{"compound": "intermetallic Ti6AlSn", "space_group": "P-6m2, no. 187", "method": "r2SCAN", "bulk modulus K [GPa]": 124}
{"compound": "CdCu2GeTeSe3", "space_group": "Cm, no. 8", "method": "r2SCAN", "bulk modulus K [GPa]": 60}
{"compound": "intermetallic Cu17Sn2", "space_group": "R-3m, no. 166", "method": "r2SCAN", "bulk modulus K [GPa]": 130}
{"compound": "intermetallic Th2Pd", "space_group": "I4/mcm, no. 140", "method": "r2SCAN+rVV10", "bulk modulus K [GPa]": 89}
{"compound": "beta-pyrochlore W2CsO6", "method": "PBEsol", "bulk modulus K [GPa]": 131}
{"compound": "intermetallic Sc4Co3Cu", "space_group": "P4/mmm, no. 123", "method": "r2SCAN+rVV10", "bulk modulus K [GPa]": 102}
{"compound": "In2ZnAs2Se", "space_group": "Imm2, no. 44", "method": "r2SCAN", "bulk modulus K [GPa]": 58}
{"compound": "ZnIn2SnSb4", "space_group": "I-4", "method": "r2SCAN+rVV10", "bulk modulus K [GPa]": 48}
{"compound": "holmium niobium boride HoNbB4", "space_group": "P6/mmm, no. 191", "method": "r2SCAN", "bulk modulus K [GPa]": 231}
{"compound": "FePd4", "space_group": "I4/m", "method": "r2SCAN+rVV10", "bulk modulus K [GPa]": 194}
{"compound": "Heusler ScNi2Sn", "space_group": "Fm-3m", "method": "r2SCAN+rVV10", "bulk modulus K [GPa]": 147}
{"compound": "Ba3Te2Cl", "space_group": "I4/mmm, no. 139", "method": "r2SCAN+rVV10", "bulk modulus K [GPa]": 31}